Calculated properties

Compound & Space group & Case & Theory & Remark & Minimum optical phonon frequency ω$_{min}$ at the Γ point (imaginary modes negative) [cm^-1] \\
\hline
C24H16S2 & P21 & at 1 GPa & HSE06+D3(BJ) & doubtful: the cell isn't fully relaxed & -67.75 \\